## β-silicon nitride (space group P6₃/m), Ag at an interstitial site, lowest-energy structure taken separately for each charge
HSE06 results
remark: not checked against measurements
change in formation energy at a hydrostatic volume change of -1.5% (charge -1, Fermi level at the valence band top): 121 meV
change in formation energy at a hydrostatic volume change of +1.5% (charge -1, Fermi level at the valence band top): -121 meV
change in formation energy at -2% biaxial strain in the (001) plane (charge -1, Fermi level at the valence band top): 285 meV
change in formation energy at +2% biaxial strain in the (001) plane (charge -1, Fermi level at the valence band top): -277 meV
change in formation energy at -1% strain under uniaxial stress along [100] in the most favourable orientation (charge -1, Fermi level at the valence band top): -6 meV
change in formation energy at +1% strain under uniaxial stress along [100] in the most favourable orientation (charge -1, Fermi level at the valence band top): -119 meV

## ZrRhGa (space group P6̄2m), r2SCAN-relaxed structure
LAK results
mean Fermi velocity: 4.02 ×10⁵ m/s

## Pca2_1 ZrO₂:(La,Gd) with 3.12% La and 3.12% Gd on the cation sublattice and 1.56% charge-compensating V_O on the O sublattice, no applied stress, one quasirandom Zr₃₀LaGdO₆₃ supercell, single-domain homogeneous reversal, Pbcm-mediated, O crossing from one side of the cation planes to the other
r²SCAN results
remark: not checked against measurements
switching barrier: 132.7 meV per formula unit
energy of the reversed state relative to the start, with the dopants left in place: -3.9 meV per formula unit
spontaneous polarization (half the charge switched along c): 66.6 μC/cm²

## gaseous Mo(iPrCp)2H, name: hydridobis(isopropylcyclopentadienyl)molybdenum
B2GP-PLYP-D3(BJ)//ωB97X-D3(BJ) results
remark: not checked against measurements
vertical ionization energy: 5.97 eV
vertical electron affinity: 0.70 eV
adiabatic electron affinity: 0.94 eV
anion vertical detachment energy: 0.98 eV

## wurtzite AlN with 33.3% Y on the cation sublattice, (0001) thin film under +1% biaxial strain, one quasirandom Al₃₂Y₁₆N₄₈ supercell, monodomain state
LDA results
remark: not checked against measurements
elastic constant C11: 250 GPa
elastic constant C12: 133 GPa
elastic constant C13: 123 GPa
elastic constant C33: 208 GPa
elastic constant C44: 82 GPa

## HfO₂:(Y,F) in the polar Pca2₁ phase, 3.12% cation-site Y and 1.56% anion-site F, zero pressure, single Hf₃₁YO₆₃F SQS realization, lowest switching path found with all atoms free to move independently, 32 f.u.
HSE06 on r²SCAN+rVV10 geometries results
calculated band gap (at the transition state): 6.14 eV

## gaseous LaH, name: lanthanum monohydride
PBE0-D3(BJ)//ωB97X-D3(BJ) results
electronic energy of the triplet relative to the singlet: 0.02 eV

## Si(001)-(2×1), bare except at the reaction site, reaction AsH2* → AsH* + H* (decomposition of an adsorbed fragment; the group's H moves to a surface Si atom that is bonded to its site, and its As atom bonds to a surface Si atom that is bonded to its site) at neighbouring atoms of two dimers in one row (Si-AsH2 and Si-H), 2.36 nm² slab cell
HSE06-D3(BJ)//r²SCAN+rVV10 results
remark: not checked against measurements; the reference surface isn't in its lowest form
reaction energy (to the product, at the best site found): -1.33 eV

## amorphous HfSiO₄ network, reaction Si-O + H2O → Si-OH + H-O of one molecule with one Si-O bond, reaction at the bond whose TS lies lowest of those examined
PBE0-D3(BJ) on r²SCAN+rVV10 geometries results
remark: barely checked against measurements; a learned potential made the glass; probably about 0.2 eV too low, to judge by coupled cluster on molecules; the search is unsure in glasses with a metal; the attacked bond doesn't fully break; includes the molecule's move from another atom, where it may react more easily
activation barrier (from the molecule's lowest state beside the bond): 1.34 eV

## inward migration of O at the RuAl(100) surface with Al termination, 1.4 × 10¹⁴ O atoms/cm², migration from the most favorable site no deeper than 2.15 Å to the most favorable one 2.15–4.3 Å deep
RPBE + harmonic transition-state theory on rescaled rev-vdW-DF2 geometries and vibrations results
remark: not checked against measurements
log10 of the rate constant in s⁻¹ (200 °C): 3.2
log10 of the rate constant in s⁻¹ (300 °C): 4.9
log10 of the rate constant in s⁻¹ (400 °C): 6.1

## amorphous Al₂O₃ surface bearing 7.2 OH groups per nm², MoCl5 adsorbed on a full inhibitor layer of butylsilane (bound by SiH3(nBu) + H* → SiC4H11* + H2; 2.7 per nm²), less one molecule per cell,, lateral cell area: 1.11 nm²
transition-state theory on optB88-vdW//r²SCAN+rVV10 results
remark: not checked against measurements; one patch of a glass that a learned potential made; the slab has a lower form; with estimated vibrations
Arrhenius activation energy of molecular desorption (400 °C): 1.29 eV
log10 of the rate constant of molecular desorption in s⁻¹ (250 °C): 5.8
log10 of the rate constant of molecular desorption in s⁻¹ (400 °C): 8.5
log10 of the rate constant of molecular desorption in s⁻¹ (550 °C): 10.3

## ordered In₀.₁₂₅Al₀.₈₇₅N (space group Cm), substitutional Ag impurity at the In site, alloy with ordered site occupancies
r²SCAN results
Bader charge of the Ag atom (defect charge +1): 0.73 e
Bader charge of the Ag atom (defect charge 0): 0.64 e
Bader charge of the Ag atom (defect charge -2): 0.30 e

## hexagonal SiC (4H, P6₃mc) containing 7.6×10²⁰ N atoms/cm³ in place of 1.56% of the Si atoms, periodic array of neutral dopants, site beside 4 C (quasi-cubic), at the undoped r2SCAN lattice, lowest competing form, moved to the site beside 4 C (hexagonal), site symmetry m
r²SCAN results
remark: not checked against measurements
energy relative to the preferred form with site symmetry m: 0.02 eV
mean nearest-neighbor distance of N: 1.807 Å
shortest nearest-neighbor distance of N: 1.595 Å
longest nearest-neighbor distance of N: 2.438 Å
displacement of N from the lattice site: 0.34 Å
magnetic moment per dopant: 1 μB

## α-arsenic triselenide, Ta at an interstitial site, dopant-favourable growth limit, μ_Ta − μ_Ta(elemental) = -2.36 eV
r²SCAN+rVV10 with HSE06 band edges results
remark: a lower state may be missing; an unsure finite-size correction; not checked against measurements
formation energy with Fermi level at valence band top (charge +5): 0.96 eV
formation energy with Fermi level at valence band top (charge +4): 0.89 eV

## gold (Au) (space group Fm3̄m)
RPBE on rescaled r²SCAN geometries results
remark: not checked against measurements
bulk ballistic conductance per area at 300 K (along [111]): 0.818 ×10¹⁵ S/m²

## transition state of the gas-phase protolysis MoH2Cp2 + HI → MoH2CpI + CpH, via the spin-singlet route
ωB97X-D3(BJ) results
Mo-C distance (breaking bond): 2.19 Å
Mo-C Mayer bond order (breaking bond): 2.51
H-I distance (breaking bond): 2.54 Å
H-I Mayer bond order (breaking bond): 0.14
Mo-I distance (forming bond): 3.75 Å
Mo-I Mayer bond order (forming bond): 0.24